First-principles data

We ran LDA on Ge5Sn (P2/m) (+1.2% biaxial strain in the (001) plane) and found that its density of states N(E) averaged over approximately EF ± 0.4 eV is 0.074 states/eV per atom.
When ordered W0.5Mo1.5N (Cm) is calculated with PW91, the density of states N(E) averaged over approximately EF ± 0.4 eV is 0.613 states/eV per atom.
When WReSe4 (P21/m) (at 6 GPa) is calculated with LDA, the density of states N(E) averaged over approximately EF ± 0.4 eV is 0.315 states/eV per atom.
When Ge11C (P3m1) (-0.8% biaxial strain in the (0001) plane) is calculated with GFN1-xTB (tight binding), the density of states N(E) averaged over approximately EF ± 0.4 eV is 0.135 states/eV per atom, the strain-induced change in total energy is 1.338 meV per atom and the average in-plane stress (σxx + σyy)/2 (tensile > 0) is -1.286 GPa.
When NiAs-type VP (P63/mmc) is calculated with PBE+D3(BJ)-ATM, the density of states N(E) averaged over approximately EF ± 0.4 eV is 0.608 states/eV per atom.
We ran r2SCAN on NbSi5C6 (P3m1) (+0.8% biaxial strain in the (0001) plane) and found that its density of states N(E) averaged over approximately EF ± 0.4 eV is 0.179 states/eV per atom, its strain-induced change in total energy is 2.541 meV per atom and its average in-plane stress (σxx + σyy)/2 (tensile > 0) is 4.386 GPa.
When Mn2RuPtP2 (Pmn21) is calculated with r2SCAN, the density of states N(E) averaged over approximately EF ± 0.4 eV is 0.328 states/eV per atom, the DOS spin polarization near EF is -12.36 % and the largest on-site spin moment is 3.387 μ_B.
We ran PBE on W2MoReTe8 (Pm) (-0.8% uniaxial strain along [100]) and found that its density of states N(E) averaged over approximately EF ± 0.4 eV is 0.353 states/eV per atom.
We ran PBEsol on PdCo (R-3m) (-2.25% biaxial strain in the (0001) plane) (remark: not the ground state) and found that its density of states N(E) averaged over approximately EF ± 0.4 eV is 1.515 states/eV per atom, its largest on-site spin moment is 1.802 μ_B, its strain-induced change in total energy is 17.62 meV per atom and its average in-plane stress (σxx + σyy)/2 (tensile > 0) is -10.23 GPa. When unstrained PdCo (phase not stated) is measured, the ordered moment is 1.97 μB (for Co, neutron diffraction).
When ordered W0.6Mo0.4Si2 (C2/m) (+3% uniaxial strain along [010]) is calculated with PBE, the density of states N(E) averaged over approximately EF ± 0.4 eV is 0.133 states/eV per atom.
We ran PBE+D3(BJ) on Mo3ReS4Se4 (P3m1) (at 1 GPa) and found that its density of states N(E) averaged over approximately EF ± 0.4 eV is 0.252 states/eV per atom and its largest on-site spin moment is 0.001 μ_B.
We ran PBE+D3(BJ) on ordered PtTe0.5Se1.5 (P2/m) (-1% biaxial strain in the (001) plane) (remark: doubtful: it relaxed to a cell whose proportions differ from the given one's by over 8%) and found that its density of states N(E) averaged over approximately EF ± 0.4 eV is 0.296 states/eV per atom, its strain-induced change in total energy is 2.406 meV per atom and its average in-plane stress (σxx + σyy)/2 (tensile > 0) is -1.819 GPa.
When Hf3TiTe8 (P2/m) is calculated with PBE+D3(BJ), the density of states N(E) averaged over approximately EF ± 0.4 eV is 0.334 states/eV per atom.
When TaNb5N6 (Cm) is calculated with PBE, the density of states N(E) averaged over approximately EF ± 0.4 eV is 0.203 states/eV per atom.
We ran LDA on Pb5Ge7 (C2) and found that its density of states N(E) averaged over approximately EF ± 0.4 eV is 0.452 states/eV per atom.
We ran r2SCAN on TiNb5C3N3 (Cm) (-2.4% biaxial strain in the (010) plane) and found that its density of states N(E) averaged over approximately EF ± 0.4 eV is 0.362 states/eV per atom.
When CoGe2 (Cmce) is calculated with r2SCAN, the density of states N(E) averaged over approximately EF ± 0.4 eV is 0.360 states/eV per atom.
We ran PBEsol on KCo2In9 (P6/mmm) (+3% biaxial strain in the (10-10) plane) and found that its density of states N(E) averaged over approximately EF ± 0.4 eV is 0.376 states/eV per atom, its strain-induced change in total energy is 11.10 meV per atom and its average in-plane stress (σxx + σyy)/2 (tensile > 0) is 2.684 GPa.
When TiMo3Se4Te4 (P3m1) (+2% biaxial strain in the (0001) plane, other dimensions held) is calculated with SCAN, the density of states N(E) averaged over approximately EF ± 0.4 eV is 0.282 states/eV per atom.
We ran rSCAN on TaVO4 (Cmmm) (remark: not the ground state; doubtful) and found that its density of states N(E) averaged over approximately EF ± 0.4 eV is 0.562 states/eV per atom.
When ordered Hf0.25Zr0.25Ti0.5Se2 (Amm2) is calculated with PBEsol (remark: doubtful), the density of states N(E) averaged over approximately EF ± 0.4 eV is 0.340 states/eV per atom.
When Cu4AlVO8 (P2/m) is calculated with RPBE, the density of states N(E) averaged over approximately EF ± 0.4 eV is 0.527 states/eV per atom and the largest on-site spin moment is 0.001 μ_B.
We ran PBEsol on LaB12Pb (P4/mmm) (+2% biaxial strain in the (001) plane, other dimensions held) and found that its density of states N(E) averaged over approximately EF ± 0.4 eV is 0.103 states/eV per atom, its strain-induced change in total energy is 11.30 meV per atom and its average in-plane stress (σxx + σyy)/2 (tensile > 0) is 8.583 GPa.
We ran PBE on Ta3Nb4N7 (I4/mmm) (I4/mmm order with 57% unlike pairs) and found that its density of states N(E) averaged over approximately EF ± 0.4 eV is 0.452 states/eV per atom.
When Nb2CrCo3 (P63/mmc) is calculated with PBEsol, the density of states N(E) averaged over approximately EF ± 0.4 eV is 1.237 states/eV per atom.
We ran PBE+D3(BJ) on Mo3ReS8 (Imm2) (+1.2% uniaxial strain along [100]) and found that its density of states N(E) averaged over approximately EF ± 0.4 eV is 0.253 states/eV per atom, its strain-induced change in total energy is 1.215 meV per atom and its tension-positive uniaxial stress is 1.910 GPa.
We ran rev-vdW-DF2 on Sc2Ge2Te5 (P3m1) (P3m1 order with 14% unlike pairs) and found that its density of states N(E) averaged over approximately EF ± 0.4 eV is 0.364 states/eV per atom and its energy measured from that of the P-3m1 ordering with an unlike-pair fraction of 29% is 21.90 meV per atom.
When NbMo3S8 (Pmm2) (+4.5% shear strain between [100] and [001]) is calculated with MS2, the density of states N(E) averaged over approximately EF ± 0.4 eV is 0.228 states/eV per atom.
We ran rev-vdW-DF2 on ordered Ta0.5Nb0.5WSe4 (Pmm2) (+0.8% biaxial strain in the (010) plane) and found that its density of states N(E) averaged over approximately EF ± 0.4 eV is 0.378 states/eV per atom, its strain-induced change in total energy is 1.627 meV per atom and its average in-plane stress (σxx + σyy)/2 (tensile > 0) is 1.635 GPa.
When Li2CuS2 (P-4m2) (P-4m2 order with 67% unlike pairs) is calculated with PBE+D3(BJ), the density of states N(E) averaged over approximately EF ± 0.4 eV is 0.545 states/eV per atom.
When Li4Au3Cu3Ge2 (Cm) (+3.6% biaxial strain in the (010) plane) is calculated with PBE, the density of states N(E) averaged over approximately EF ± 0.4 eV is 0.313 states/eV per atom and the average in-plane stress (σxx + σyy)/2 (tensile > 0) is 3.782 GPa.
We ran r2SCAN+D3(BJ)-ATM on ZrNbCN (P4/mmm) (P4/mmm order with 67% unlike pairs) and found that its density of states N(E) averaged over approximately EF ± 0.4 eV is 0.354 states/eV per atom and its energy measured from that of the P4mm ordering with an unlike-pair fraction of 17% is 30.21 meV per atom.